DFT results

DFT-r2SCAN gives alpha-SrSiO3 (C2/c) (-1.5% biaxial strain in the (010) plane, other dimensions held) (remark: doubtful) a directionally averaged hole effective mass (harmonic mean) of 4.350 m_e.
DFT-PBEsol gives Cs1 H1 Mo1 O9 Sb2 (P2<sub>1</sub>/c, monoclinic) a total (electronic + ionic) dielectric constant of 12.